Computed values

[GFN1-xTB (tight binding)] WMoS4 (space group P-6m2), +1% uniaxial strain along [11-20] (remark: doubtful: it relaxed to a cell whose proportions differ from the given one's by over 8%): E_strained − E_unstrained = 0.862 meV atom⁻¹, uniaxial normal stress (compression negative) = 1.594 GPa
[GGA-PBEsol] CdAs2SnS6, sheet, on the lattice of CdP2SnS6: ionisation energy = 5.6 eV
[DFT-LDA] Zn5S3Te2 (space group I4/mmm): mass density = 6.012 g/cm³, average nearest-neighbour interatomic distance = 2.442 Å, lattice parameter a = 3.661 Å, c-axis lattice parameter = 27.95 Å, mean distance between the zinc site and the 6 closest atoms = 2.656 Å
[r²SCAN] TiSn2S3Se3 (space group P3m1), -1.6% isotropic strain within the (0001) plane: mean density of states in a window of roughly ±0.2 eV centred on EF = 0.068 states/eV per atom